Computed values

molybdenum-doped In2O3 (Ia-3) containing 9.5×10²⁰ cm⁻³ of substitutional Mo_In (3.12% of that sublattice) (neutral dopant in a periodic supercell, site coordinated by 6 O, undoped r2SCAN lattice parameters, site symmetry -3, without SOC) was studied in r²SCAN (remark: not checked against measurements; another form is close in energy, and other methods may prefer it; dopant states pin the Fermi level, so the carrier count is an estimate), where its electron Fermi energy referenced to the conduction band edge equals 0.531 eV.
Within r²SCAN, Te-site-doped CdTe (F-43m) with 9.0×10²⁰ Cl atoms per cm³ (6.25% of that sublattice) (periodically arranged neutral impurities, cell dimensions from r2SCAN+rVV10 for the undoped crystal, no spin-orbit interaction) (remark: not checked against measurements; the Fermi level is uncertain; the sampled k-points may miss some valleys) is found to have an electron Fermi energy referenced to the conduction band edge of 1.103 eV.
CdTe (F-43m) with I on 1.56% of the Te sites (2.3×10²⁰ cm⁻³) (periodic array of neutral dopants, at the undoped r2SCAN+rVV10 lattice, no spin-orbit coupling) was studied in LAK on r2SCAN geometries (remark: not checked against measurements), where its Fermi energy above the conduction band edge for jellium doping of the pure host to the same electron density equals 0.747 eV.
InGaZnO4 (R3m) with P on 11.1% of the Ga sites (1.4×10²¹ cm⁻³) (crystal with Ga and Zn in separate layers, periodic array of neutral dopants, at the undoped r2SCAN lattice, site symmetry m, no spin-orbit coupling) was studied in LAK on r2SCAN geometries (remark: not checked against measurements; another form is close in energy, and other methods may prefer it), where its electron Fermi energy referenced to the conduction band edge equals 1.838 eV.
Within TASK on r2SCAN geometries, H-doped Zn2SnO4 (P4122), 3.12% H_O, 1.5×10²¹ cm⁻³ (periodic array of neutral dopants, site beside 3 Zn and 1 Sn, at the undoped r2SCAN lattice, site symmetry 1, no SOC) (remark: not checked against measurements) is found to have an EF − EC (rigid-band approximation, undoped host at the same electron concentration) of 1.286 eV and a rigid-band DOS at EF of the host at the same n-type carrier concentration of 2.3e+21 per eV per cm³.
substitutionally Br-doped w-CdSe (P6_3mc), Br on 6.25% of the Se sites, 1.1×10²¹ cm⁻³ (periodically arranged neutral impurities, cell dimensions from r2SCAN+rVV10 for the undoped crystal, no spin-orbit interaction) was studied in TASK on r2SCAN geometries (remark: not checked against measurements), where its EF − EC (rigid-band approximation, undoped host at the same electron concentration) equals 1.351 eV and its rigid-band DOS at EF of the host at the same n-type carrier concentration equals 2.2e+21 per eV per cm³.
Within r²SCAN, rhombohedral (R3m) InGaZnO4 in which 6.25% of the Ga is replaced by W ([W] = 7.7×10²⁰ cm⁻³) (separate Ga and Zn layers, neutral dopants (periodic supercell), pristine r2SCAN lattice, site symmetry 3m, spin-orbit coupling excluded) (remark: not checked against measurements; another form is close in energy, and other methods may prefer it) is found to have an electron Fermi energy referenced to the conduction band edge of 0.980 eV.
α-Ga2O3 (R-3c) with Ge on 3.12% of the Ga sites (1.3×10²¹ cm⁻³) (periodic array of neutral dopants, at the undoped r2SCAN lattice, no spin-orbit coupling) was studied in TASK on r2SCAN geometries (remark: not checked against measurements), where its electron Fermi energy referenced to the conduction band edge equals 1.190 eV.
Within HSE06 on r2SCAN geometries, Te-site-doped CdTe (F-43m) with 4.5×10²⁰ I atoms per cm³ (3.12% of that sublattice) (periodically arranged neutral impurities, cell dimensions from r2SCAN+rVV10 for the undoped crystal, no spin-orbit interaction) (remark: not checked against measurements) is found to have an EF − EC (rigid-band approximation, undoped host at the same electron concentration) of 1.035 eV and a rigid-band DOS at EF of the host at the same n-type carrier concentration of 1.6e+21 per eV per cm³.
Within TASK on r2SCAN geometries, Br_S-doped wurtzite CdS (P63mc, 2.78% of S sites, 5.5×10²⁰ cm⁻³) (periodically arranged neutral impurities, cell dimensions from r2SCAN+rVV10 for the undoped crystal, no spin-orbit interaction) (remark: not checked against measurements) is found to have an EF − EC (rigid-band approximation, undoped host at the same electron concentration) of 0.822 eV and a rigid-band DOS at EF of the host at the same n-type carrier concentration of 1.3e+21 per eV per cm³.
InGaZnO4 (space group R3m) doped with 1.4×10²¹ cm⁻³ Ta on 11.1% of the Zn sites (layered Ga/Zn ordering, periodically repeated neutral impurities of Cs symmetry, r2SCAN lattice of the pure host crystal, spin-orbit coupling not included) was studied in TASK on r2SCAN geometries (remark: not checked against measurements; another form is close in energy, and other methods may prefer it), where its EF − EC (rigid-band approximation, undoped host at the same electron concentration) equals 1.793 eV and its rigid-band DOS at EF of the host at the same n-type carrier concentration equals 3.1e+21 per eV per cm³.
Within r²SCAN, α-Ga2O3 (R-3c) with F/(F+O) = 4.17% (2.6×10²¹ cm⁻³) (periodic charge-neutral doping, pristine r2SCAN lattice constants, SOC not included) (remark: not checked against measurements) is found to have a Fermi energy above the conduction band edge for jellium doping of the pure host to the same electron density of 1.813 eV.
cubic SrTiO3 (Pm-3m) with Nb on 12.5% of the Ti sites (2.1×10²¹ cm⁻³) (periodic array of neutral dopants, at the undoped r2SCAN lattice, no spin-orbit coupling) was studied in r²SCAN (remark: not checked against measurements; forms that distort the whole host were lower), where its EF − EC (rigid-band approximation, undoped host at the same electron concentration) equals 0.220 eV and its rigid-band DOS at EF of the host at the same n-type carrier concentration equals 1.6e+22 per eV per cm³.
Within HSE06 on r2SCAN geometries, the F-43m phase of BAs with Si-for-B substitution at 3.12% of the B positions (doping level 1.1×10²¹ cm⁻³) (periodic charge-neutral doping, pristine r2SCAN lattice constants, SOC not included) (remark: not checked against measurements) is found to have an EF − EC (rigid-band approximation, undoped host at the same electron concentration) of 0.307 eV and a rigid-band DOS at EF of the host at the same n-type carrier concentration of 6.7e+21 per eV per cm³.
Within LAK on r2SCAN geometries, rhombohedral (R3m) InGaZnO4 in which 4% of the Ga is replaced by Si ([Si] = 4.9×10²⁰ cm⁻³) (crystalline, separate Ga and Zn layers, periodic dopants (q = 0), undoped r2SCAN cell, w/o SOC) (remark: not checked against measurements) is found to have an electron Fermi energy referenced to the conduction band edge of 0.762 eV.
MgZnO2 (Pmc2₁) with Sb replacing 3.12% of the Mg atoms, a dopant density of 6.6×10²⁰ cm⁻³ (ordered alloy, periodically repeated neutral dopants, lattice constants fixed at the undoped r2SCAN values, no SOC) was studied in r²SCAN (remark: not checked against measurements), where its Fermi energy above the conduction band edge for jellium doping of the pure host to the same electron density equals 0.754 eV.
Within HSE06 on r2SCAN geometries, ZnO (P63mc) with Bi on 6.25% of the Zn sites (2.6×10²¹ cm⁻³) (periodic array of neutral dopants, at the undoped r2SCAN lattice, no spin-orbit coupling) (remark: not checked against measurements) is found to have an EF − EC (rigid-band approximation, undoped host at the same electron concentration) of 1.760 eV and a rigid-band DOS at EF of the host at the same n-type carrier concentration of 3.1e+21 per eV per cm³.
Within TASK on r2SCAN geometries, P-site-doped GaP (F-43m) with 3.9×10²⁰ Te atoms per cm³ (1.56% of that sublattice) (periodic charge-neutral doping, pristine r2SCAN lattice constants, SOC not included) (remark: not checked against measurements) is found to have an EF − EC (rigid-band approximation, undoped host at the same electron concentration) of 0.146 eV and a rigid-band DOS at EF of the host at the same n-type carrier concentration of 4.2e+21 per eV per cm³.
Within TASK on r2SCAN geometries, ZnS in the cubic F-43m structure with 6.25% of the S atoms replaced by Br (1.6×10²¹ cm⁻³) (periodic charge-neutral doping, pristine r2SCAN lattice constants, SOC not included) (remark: not checked against measurements) is found to have an EF − EC (rigid-band approximation, undoped host at the same electron concentration) of 0.969 eV and a rigid-band DOS at EF of the host at the same n-type carrier concentration of 9.6e+21 per eV per cm³.
Within r²SCAN, O-doped 3C-SiC (F-43m) with 3.12% of the C sites substituted (1.5×10²¹ cm⁻³) (periodic doping, neutral charge state, lattice vectors held at pristine r2SCAN values, 3m symmetry at the dopant, SOC off) (remark: not checked against measurements; another form is close in energy, and other methods may prefer it) is found to have a Fermi energy above the conduction band edge for jellium doping of the pure host to the same electron density of 0.963 eV.
Ce-doped Zn2SnO4 (P4122), 6.25% Ce_Zn, 1.5×10²¹ cm⁻³ (neutral dopant in a periodic supercell, site coordinated by 4 O, undoped r2SCAN lattice parameters, site symmetry 2, without SOC) was studied in HSE06 on r2SCAN geometries (remark: not checked against measurements), where its electron Fermi energy referenced to the conduction band edge equals 1.375 eV.
GaAlAs2 (P-4m2) at a substitutional S doping level of 1.4×10²¹/cm³ (6.25% of As positions) (ordered alloy, periodically repeated neutral dopants, lattice constants fixed at the undoped r2SCAN values, no SOC) was studied in LAK on r2SCAN geometries (remark: not checked against measurements; the sampled k-points may miss some valleys), where its electron Fermi energy referenced to the conduction band edge equals 0.467 eV.
GaP (F-43m) with Ge on 6.25% of the Ga sites (1.5×10²¹ cm⁻³) (periodic array of neutral dopants, at the undoped r2SCAN lattice, no spin-orbit coupling) was studied in r²SCAN (remark: not checked against measurements; the sampled k-points may miss some valleys), where its electron Fermi energy referenced to the conduction band edge equals 0.189 eV.
As-site-doped BAs (F-43m) with 5.7×10²⁰ Te atoms per cm³ (1.56% of that sublattice) (periodic charge-neutral doping, pristine r2SCAN lattice constants, SOC not included) was studied in LAK on r2SCAN geometries (remark: not checked against measurements), where its electron Fermi energy referenced to the conduction band edge equals 0.183 eV.